Li2Sr3B26 in Cmmm, compare: mixture; RPBE; GGA-RPBE atomic volume 10.02 Å³/atom; formation energy computed using the RPBE functional -0.327 eV/atom
monoclinic GaInO3; DFT-HSE06; calculated lowest direct bandgap 3.49 eV; calculated E_g (with SOC) 3.44 eV; vs measured: band gap 3.3 eV (β-Ga2O3 type, approximate)